Within r²SCAN, NbRhCoAg (space group Pmmm) (+3% (001) biaxial strain) (remark: doubtful) is found to have a strain-induced change in total energy of 23.92 meV/atom. Within PET-OMAD-S (machine-learned potential), Ga₂Al₂P₃As (space group Pm) ((100) biaxial strain, ε_∥ = +3.6%, ε_⊥ = 0) is found to have a strain-induced change in total energy of 29.77 meV/atom and a mean in-plane normal stress in the tension-positive convention of 5.870 GPa. Within Stillinger-Weber (force field), a sheet of Mo2S3Se (-1.2% biaxial strain in its plane) is found to have a strain-induced change in total energy of 3.505 meV/atom and an average in-plane stress (tensile positive) of -1.665 N/m. NbFeCo3Cu3 (space group P-4m2) (-1.2% uniaxial strain along [001]) was studied in PET-OMat-S (machine-learned potential), where its strain-induced change in total energy equals 0.636 meV/atom and its tension-positive uniaxial stress equals -1.393 GPa. Within PET-OMAD-S (machine-learned potential), titanium(III) nitride (+1.6% axial strain in the [111] direction) is found to have a strain-induced change in total energy of 2.595 meV/atom and a tension-positive uniaxial stress of 5.550 GPa. MgZnSe₂ (space group P4/mmm) (shear strain of +6.75% between the [110] and [001] directions) was studied in MS2, where its strain-induced change in total energy equals 12.30 meV/atom and its shear stress σ_s equals 2.961 GPa. Within EAM (force field), 4H-Ag (space group P63/mmc) (+2.25% shear strain between [1-100] and [0001]) is found to have a strain-induced change in total energy of 0.633 meV/atom and a shear stress σ_s of 0.523 GPa. ZrVTe₈ (space group P422) (-1% axial strain in the [110] direction) was studied in PET-OMat-S (machine-learned potential), where its strain-induced change in total energy equals 0.541 meV/atom and its tension-positive uniaxial stress equals -0.571 GPa. Within PET-MAD-S 1.6 (machine-learned potential), cubic lanthanum aluminium oxide (space group Pm3̄m) ((111) biaxial strain, ε_∥ = +4.5%, ε_⊥ = 0) is found to have a strain-induced change in total energy of 59.93 meV/atom and a mean in-plane normal stress in the tension-positive convention of 17.90 GPa. B2 MgAu (-3% (111) biaxial strain) was studied in EAM (force field), where its strain-induced change in total energy equals 23.77 meV/atom and its mean in-plane normal stress in the tension-positive convention equals -6.903 GPa. Within revPBE, SnSi₂Ge₃ (space group P3m1) (+1% axial strain in the [0001] direction) is found to have a strain-induced change in total energy of 0.978 meV/atom and a tension-positive uniaxial stress of 1.181 GPa. Within MACE-MPA-0 (machine-learned potential), Co2NiPt2CuAl6 (space group Pmm2) (+1.6% uniaxial strain along [001]) is found to have a strain-induced change in total energy of 1.048 meV/atom and a tension-positive uniaxial stress of 1.711 GPa. Within PET-OMat-S (machine-learned potential), LaPrCl₆ (space group P6̄) (+0.8% (0001) biaxial strain) is found to have a strain-induced change in total energy of 0.537 meV/atom and a mean in-plane normal stress in the tension-positive convention of 0.334 GPa. Ga₂Al₂SnO₈ (space group C2/m) (-1% (100) biaxial strain) was studied in PET-OMat-S (machine-learned potential), where its strain-induced change in total energy equals 2.257 meV/atom and its mean in-plane normal stress in the tension-positive convention equals -3.130 GPa. Within GFN1-xTB (tight binding), WMoS₄ (space group P6̄m2) (+1.5% (0001) biaxial strain) (remark: doubtful: it relaxed to a cell whose proportions differ from the given one's by over 8%) is found to have a strain-induced change in total energy of 5.070 meV/atom and a mean in-plane normal stress in the tension-positive convention of 3.047 GPa. Within PET-OMAD-S (machine-learned potential), Cd₄Se₃Te (space group P3m1) (-2.4% (0001) biaxial strain) is found to have a strain-induced change in total energy of 8.543 meV/atom and a mean in-plane normal stress in the tension-positive convention of -1.924 GPa.